Calculated properties

[the study of a molecule's splitting in DFT (r2SCAN, on a path from the gas that only a learned potential relaxed)] Rh7PdZn6Te(001) [No. 25] (remark: on the first side of (001)): barrier to splitting gaseous H2 in r2SCAN = 0 eV
[r2SCAN] RhB (rhodium monoboride) [No. 187]: volume = 10.4 Å³ per atom
[HSE06] GdGa18B5N24 [No. 1]: calculated band gap = 3.33 eV
[r2SCAN+rVV10] Na6SeS5 [No. 150]: calculated band gap = 1.41 eV
[r2SCAN] Sn3Ge [I-42d]: density = 5.56 g/cm³, energy above competing phases = 24 meV/atom, states at Fermi level = 0.01 per eV per atom
[HSE06, as a correction to r2SCAN+rVV10] CsSe3S3(112) [No. 2] (remark: about 0.4 eV less on a face of like energy): ionisation energy by HSE06 = 5.25 eV, electron affinity by HSE06 = 3.24 eV
[r2SCAN+U] BaCaFe2O5(102) [No. 123]: surface energy = 1.29 J/m²
[r2SCAN+rVV10] Ag2Mg7SnTe10(111) [No. 3] (remark: may be polar): surface energy = 0.44 J/m²
[r2SCAN] BaCa5YBi2AlO6 [No. 63]: formation energy = -2.67 eV per atom
[r2SCAN] Ni3Ge2Si [No. 59]: magnetic moment = 0.00 μB per atom
[r2SCAN] MgIn2GeN4 [I-42m], (102) surface: ionization energy = 5.05 eV
[HSE06] Zn5InGaO8 [No. 10]: calculated band gap = 2.76 eV
[PBEsol] Hf3NiPt2InSnSb [No. 44], neutral Ni monovacancy (VNi): change of the net moment by a vacancy = 0.00 μB
[r2SCAN] Sc2Nb3Si4 [No. 62]: magnetic moment = 0.00 μB per atom
[HSE06] BaZn2O3 [No. 36]: calculated band gap = 3.59 eV
[r2SCAN+rVV10] HfCl2 (hafnium dichloride) [No. 160]: barrier to sliding = 1.06 meV/Å²
[r2SCAN] Fe3Ni5Si(113) [No. 123]: surface energy = 2.34 J/m²
[r2SCAN] CsNaSbClF6 [No. 36]: formation energy = -2.59 eV per atom
[PBEsol] La4Os12Ir3As49 [No. 148]: volume = 18.4 Å³ per atom
[r2SCAN] Ga2(CN2)3 [R-3c], (01-12) surface: ionization energy = 6.72 eV
[r2SCANh] Sm2O3 [C2/m] (remark: 4f moments left out): magnetic moment = 0.00 μB per atom
[r2SCAN] ZrGa2Ge [No. 63]: density = 7.10 g/cm³, cohesive energy = 4.29 eV/atom, states at Fermi level = 0.256 per eV per atom
[r2SCAN+U ΔSCF, scaled to measurement] La2B8O15 [No. 13]: estimated energy of Ce³⁺'s lowest 4f-5d absorption = 4.25 eV
[HSE06] Na2B5C2N3 [No. 15]: calculated band gap = 2.00 eV